When gaseous Mo(CO)(N2)⁻ (quartet, anion of: carbonyl(dinitrogen)molybdenum) is calculated with ωB97M-V//ωB97X-D3(BJ) (remark: the doublet is spin-contaminated, so the true gap may differ much; a ground state's spin is unsure; spin-contaminated), the electronic energy of the doublet relative to the quartet is 0.07 eV.